hydroxylated (-111) face of monoclinic-phase HfO2 bearing 2.3 terminal and 2.3 bridging OH groups per square nanometer, Br atom (bonded to Si, and to 2 Hf of the surface) of intact adsorbed SiBr4, 0.76 nm⁻² coverage / r2SCAN ΔSCF on r2SCAN+rVV10 geometries (remark: not checked against measurements; partly dissociated, with a bond stretched by over 18%; at best metastable, as a reacted form is lower) / Br 3d5/2 BE shift (reference: Br attached to Si in SiBr4 vapor) -2.82 eV / ΔBE_initial(Br 3d5/2) vs. Br bonded to Si in SiBr4(g) -1.29 eV / final-state component ΔE_final of the Br 3d5/2 shift from Br bonded to Si in SiBr4 gas -1.53 eV